Simulation summary

We ran r²SCAN+rVV10 on Ag$_2$TeO$_2$ (space group #11) and found that its total magnetic moment per atom is 0.0 μ_B/atom.
We ran r²SCAN+rVV10 on CuInSn$_2$SiN$_4$ (space group #7) and found that its total magnetic moment per atom is 0.0 μ_B/atom.